Computed values

Formula, Symmetry, Case, Theory, Remark, Result
the reaction Ir(EtCp)(CO)2* → Ir(EtCp)(CO)* + CO* on Ir(111) precovered with 7.4 O per nm², -, 1.61 nm² cell, harmonic transition-state theory on optB88-vdW//rev-vdW-DF2, "the same calculation in rev-vdW-DF2 missed its lab check on clean surfaces' barriers; the saddle has no imaginary mode on a rigid slab; may be too fast, as any rise to the separated fragments isn't counted", "lg(k_fwd/s⁻¹) at 200 °C 7.8; lg(k_fwd/s⁻¹) at 300 °C 8.7; lg(k_fwd/s⁻¹) at 400 °C 9.3; log10 of the reactive sticking coefficient at 300 °C, neglecting site blocking by the layer 0.0"
Ni(111)/w-Al0.86Sc0.14N(0001)/Ni(111) capacitor in short circuit, -, "8 cation planes thick, ordered alloy with zigzag chains of the rarer cation, fcc Ni strained to fit the film, abrupt single-domain model", r2SCAN+rVV10, not checked against measurements, minimum in-plane principal strain applied to the electrode to match the film (positive for tension) -1.5 %; algebraically larger principal strain of the electrode made commensurate with the film (compression negative) -1.2 %
homogeneous gas reaction in which GeH2Cl2 and BH3 swap ligands to yield GeH3Cl and BH2Cl, -, -, ωB97X-D3(BJ), -, internuclear separation of the reacting Ge–Cl bond in the first reactant 2.14 Å; Mayer bond order (MBO) of the reactive Ge–Cl bond in the first reactant 1.05; first reactant's Hirshfeld charge on germanium 0.38 e; d(B–H) of the reacting bond in the second reactant 1.20 Å; second-reactant Mayer bond order for the B–H bond that undergoes reaction 0.98; Hirshfeld charge at the B center of the second reactant 0.18 e
a-SiCN:H with 21 at.% H (modeled as Si46N32C26H28), -, "reaction Si-C + HCl → Si-Cl + H-C of one molecule with one Si-C bond, at one 1.96 Å bond picked for a low transition state and as typical, with the attacked Si bonded to 2 N and 2 C, and the leaving C to 1 H and 3 Si at angles of 106°, 114° and 120° to the bond", r2SCAN+rVV10, this method missed its lab check on reaction energies; the glass is a bond-switching model; this glass's gap and easiest reactions may be those of defects, "energy of reaction from the separated gas molecule and glass, negative when energetically favored -1.29 eV"
h-BN, P63/mmc, "C on B's site next to O on N's site, at the measured lattice, charge 0, Cs symmetry", RPBE, -, average distance between the defect O atom and 2 neighboring B atoms 1.401 Å; average distance between the defect C atom and 2 neighboring N atoms 1.411 Å
"hydroxylated monoclinic HfO2(-111), with 2.3 terminal OH, 2.3 bridging OH and 2.3 H2O per nm²", -, "N atom (in C6H18N3Zr; bonded to 2 C and Zr; one of 2 alike) of the adsorbed product of the step O-H* + Zr(NMe2)4 → O-Zr(NMe2)3* + HNMe2, coverage 0.76 per nm²", r2SCAN ΔSCF on r2SCAN+rVV10 geometries, not checked against measurements; the product may have lower forms, "N 1s core-level shift relative to N bonded to 2 C and Zr in gas-phase Zr(NMe2)4 -0.34 eV; ΔEB(N 1s), initial-state part (vs. N bound to 2 C and Zr in gas-phase Zr(NMe2)4) 0.57 eV; relaxation contribution to the N 1s BE shift relative to N bonded to 2 C and Zr in the free Zr(NMe2)4 molecule -0.91 eV"
rock salt Al0.67Sc0.33N with As on 2.08% of the anion sites, -, "stress-free, one quasi-random Al32Sc16N47As cell", LDA, the same calculation in r2SCAN+rVV10 missed its lab check, E − Ewz 63.5 meV per formula unit
"initially bare Ru(10-10), after adsorbing 2.2 I per nm²", -, 0.92 nm² cell, r2SCAN+rVV10, from a provisional projection; r2SCAN+rVV10's magnetism here may be an artefact, "I-Ru ICOHP (avg.), added I attached to 2 Ru -2.30 eV; mean ICOBI per I–Ru bond, added I with 2 Ru neighbors 0.42"
otherwise clean Si0.75Ge0.25(001)-2×1, -, "band of the bend of SiH bonded to three Si (2 modes per cell) at the reacting site before the step Cl* + H* → HCl(g) (at the two atoms of one dimer (Si-Cl and Si-H)), 2.4 nm² cell", r2SCAN+rVV10, not checked against measurements, "infrared intensity I⊥ (per cell, field perpendicular to the surface plane) 0.7 km/mol"
amorphous In-Ga-Zn oxide (In:Ga:Zn = 1:3:6), -, "Zn atom (bonded to 4 O; 3.86 Å from the defect) at an O vacancy with one H 3.6 Å away (charge -1; as H on metal; the missing O was bonded to 4 Zn; the metals nearest to the vacant site are Zn at 1.6 Å, In at 1.6 Å, Zn at 1.9 Å, Zn at 3.3 Å and Zn at 3.5 Å)", HSE06 on r2SCAN geometries, "such values missed their lab check; a learned potential made the glass; metals trap two of the electrons, and in HSE06 such forms are almost never as stable as charge +1", C_Q (e²qQ/h) of ⁶⁷Zn 27.1 MHz
bimolecular gas-phase addition step HBr + MoO2Cl2 → MoO(OH)BrCl2, -, -, transition-state theory with Eckart tunneling on r2SCAN-D4//ωB97X-D3(BJ), not checked against measurements; may be far slower at low pressure, "log10 k at 100 °C (high-pressure limit, k in cm³ molecule⁻¹ s⁻¹) -19.4; log10 k at 200 °C (high-pressure limit, k in cm³ molecule⁻¹ s⁻¹) -18.2; log10 k at 300 °C (high-pressure limit, k in cm³ molecule⁻¹ s⁻¹) -17.3; log10 k at 400 °C (high-pressure limit, k in cm³ molecule⁻¹ s⁻¹) -16.7"
RuO3(ads) → RuO2(ads) + O(ads) on RuAl(110) with mixed Al/Ru termination, -, -, optB88-vdW//rev-vdW-DF2, "the same calculation in rev-vdW-DF2 missed its lab check; the barrier may be far too high, as the top wasn't joined to the reactant; no saddle, as the path falls straight to the products", "ΔE_max of the proposed path vs. adsorbed reactant 0.35 eV; apparent barrier along the proposed path, referenced to the gas-phase reactant -5.10 eV"